Simulation summary

WAl2 in Cmcm by r²SCAN -> absorptive part of the interband relative permittivity at 3 eV 18, absorptive part of the interband relative permittivity at 5 eV 14
Rb2RuCl2F4 in #12 by r2SCAN+rVV10 shifted to the HSE06 gap -> refractive index n for 589 nm light polarised almost normal to the a–b plane 1.65, index of refraction at 589 nm along a principal axis tilted 8° from a 1.70, refractive index at 589 nm nearly normal to the ac plane 1.91
ZrCoNiGa in #216 by r²SCAN -> bare conduction-electron plasma energy Ep 3.31 eV, lowest-energy plasmon 15.68 eV, fraction of incident sunlight absorbed by an opaque specimen 51 %, T_lum (film thickness 10 nm) 23 %, average interband ε₂ between 800 and 2500 nm 13
LaAg2Al4Si in #129 by r²SCAN -> 11 component of the elastic stiffness tensor in Voigt notation 133 GPa, 12 component of the elastic stiffness tensor in Voigt notation 63.9 GPa, 13 component of the elastic stiffness tensor in Voigt notation 68.1 GPa, 33 component of the elastic stiffness tensor in Voigt notation 157 GPa, 44 component of the elastic stiffness tensor in Voigt notation 57.7 GPa, 66 component of the elastic stiffness tensor in Voigt notation 62.4 GPa
ordered Hg0.5Cd0.5Cl in #166 by r2SCAN+rVV10 shifted to the HSE06 gap -> n(E ⊥ c) at 589 nm 2.29, c-axis refractive index at 589 nm 1.95
CaLaY2Te4 in #10 by r2SCAN+rVV10 -> ΔHf -1.70 eV atom⁻¹
Ca4HfN4 in P-1 by r2SCAN shifted to the HSE06 gap -> calculated optical absorption onset relative to Eg 0.66 eV, direct optical absorption onset E_onset at 10 μm⁻¹ 3.35 eV, coefficient of direct absorption for 589 nm light 0.00 per μm, ideal solar cell efficiency for a 0.5 μm thick absorber with direct absorption only 7.9 %
Pd4SnSb3 in Imm2 by r²SCAN -> bare conduction-electron plasma energy Ep 5.85 eV, smallest principal Drude plasma energy ħω_p 5.39 eV, lowest-energy plasmon 15.40 eV, plasmonic FOM (−Re ε/Im ε) at 633 nm 0.81, fraction of incident sunlight absorbed by an opaque specimen 30 %, T_lum (film thickness 10 nm) 29 %